LAK + Landauer transport predicts that N at the Σ = 9 (114)[1-10] symmetric tilt grain boundary in bcc Mo (interstitial site, solute coverage 4.75 atoms/nm²) (remark: the same calculation in r2SCAN missed its lab check on pure metals' clean boundaries) has a ΔRA relative to the clean boundary of 0.214 fΩ m², an area-specific resistance of 1.17 fΩ m², a mean electron reflectivity of 58.1 % and a ballistic Landauer conductance per unit area of 0.4964 ×10¹⁵ S/m².

r2SCAN + Landauer transport predicts that P on the Ru site at the Σ3 (111)[1-10] symmetric tilt grain boundary of CsCl-type RuAl (1.62 at/nm² of solute) (remark: this method missed its lab check on pure metals' clean boundaries; may not be converged) has a ΔRA relative to the clean boundary of 0.41 fΩ m², an area-specific resistance of 1.92 fΩ m², a mean electron reflectivity of 72.7 % and a ballistic Landauer conductance per unit area of 0.3792 ×10¹⁵ S/m².

r2SCAN + Landauer transport predicts that B at the Σ7 (321)[-111] symmetric tilt grain boundary in fcc Ir (interstitial, 1.21 solute atoms per nm²) (remark: this method missed its lab check on pure metals' clean boundaries; may not be converged) has a ΔRA relative to the clean boundary of -0.052 fΩ m², an area-specific resistance of 0.703 fΩ m², a mean electron reflectivity of 58.5 % and a ballistic Landauer conductance per unit area of 0.8319 ×10¹⁵ S/m².

LAK + Landauer transport predicts that Si at the Σ7 (0001) twist grain boundary in hcp Ru (substituting for Ru, 0.75 solute atoms per nm²) (remark: the same calculation in r2SCAN missed its lab check on pure metals' clean boundaries; may not be converged) has a ΔRA relative to the clean boundary of 0.010 fΩ m², an area-specific resistance of 0.643 fΩ m², a mean electron reflectivity of 52.1 % and a ballistic Landauer conductance per unit area of 0.8103 ×10¹⁵ S/m².

PBEsol + Landauer transport predicts that Cl on the Ni site at the Σ3 (112)[1-10] symmetric tilt grain boundary of CsCl-type NiAl (4.98 at/nm² of solute) (remark: the same calculation in r2SCAN missed its lab check on pure metals' clean boundaries) has a ΔRA relative to the clean boundary of 0.941 fΩ m², an area-specific resistance of 1.22 fΩ m², a mean electron reflectivity of 56.1 % and a ballistic Landauer conductance per unit area of 0.4600 ×10¹⁵ S/m².

LAK + Landauer transport gives Ti at the fcc Cu Σ13(320)[001] STGB (substituted for Cu, areal solute concentration 1.45 atoms/nm²) (remark: the same calculation in r2SCAN missed its lab check on pure metals' clean boundaries; may not be converged) a ΔRA relative to the clean boundary of 0.224 fΩ m², an area-specific resistance of 0.344 fΩ m², a mean electron reflectivity of 28.6 % and a ballistic Landauer conductance per unit area of 0.8303 ×10¹⁵ S/m².

PBEsol + Landauer transport predicts that the interstitially O-doped (2 -3 5)/(-1 0 -1) asymmetric GB (104°) in the MnP-type phase of NiSi (rank 19 among 156 sites, lowest MLIP energy first, solute density 0.79 nm⁻²) (remark: the same calculation in r2SCAN missed its lab check on pure metals' clean boundaries; may depend on the cell's size; may not be converged) has a ΔRA relative to the clean boundary of 0.11 fΩ m², an area-specific resistance of 1.96 fΩ m², a mean electron reflectivity seen from the (2 -3 5) grain of 52.5 %, a mean electron reflectivity seen from the (-1 0 -1) grain of 56.1 % and a ballistic Landauer conductance per unit area of 0.2773 ×10¹⁵ S/m².

PBEsol + Landauer transport gives Zn at the Σ11 (113)[1-10] symmetric tilt grain boundary in fcc Rh (substituted for Rh, areal solute concentration 8.35 atoms/nm²) (remark: the same calculation in r2SCAN missed its lab check on pure metals' clean boundaries; may not be converged) a ΔRA relative to the clean boundary of 0.344 fΩ m², an area-specific resistance of 0.546 fΩ m², a mean electron reflectivity of 56.1 % and a ballistic Landauer conductance per unit area of 1.028 ×10¹⁵ S/m².